Computed values

In6TeS5, sheet; DFT-PBEsol (remark: doubtful: the cell and its end members may not have kept one structure); mixing enthalpy ΔH_mix with respect to InTe and InS in the same 2D structure: 7.594 meV/atom
In6Te5S, two-dimensional crystal; PET-OMAD-S (machine-learned potential) (remark: doubtful: the cell and its end members may not have kept one structure); mixing enthalpy ΔH_mix with respect to InTe and InS in the same 2D structure: 6.284 meV/atom